Simulation summary

At the B2GP-PLYP-D3(BJ)//ωB97X-D3(BJ) level, the gas-phase ion-pair formation e⁻ + SiF2(NMe2) → SiF2⁻ + NMe2⁺ + e⁻ (remark: not checked against measurements; a ground state's spin is unsure; the ion is taken intact, though it has a lower isomer) shows a thermochemical threshold energy at 0 K of 10.65 eV.

At the B2GP-PLYP-D3(BJ)//ωB97X-D3(BJ) level, the gas-phase dissociative ionization e⁻ + Htfac → CF3C(OH)CHCO + CH3⁺ + 2 e⁻ (parent molecule: trifluoroacetylacetone (enol)) (remark: this method's mean absolute error is over its lab check's limit) shows a thermochemical threshold energy at 0 K of 13.54 eV.

At the r2SCAN-D4//ωB97X-D3(BJ) level, the gas-phase dissociative ionization e⁻ + GeMe2(iPr) → GeMe(iPr) + CH3⁺ + 2 e⁻ (remark: not checked against measurements) shows a thermochemical threshold energy at 0 K of 12.25 eV.

At the ωB97M-V//ωB97X-D3(BJ) level, the gas-phase dissociative electron attachment e⁻ + SnMe3Et → SnMe2Et⁻ + CH3 (remark: not checked against measurements) shows a thermochemical threshold energy at 0 K of 1.41 eV.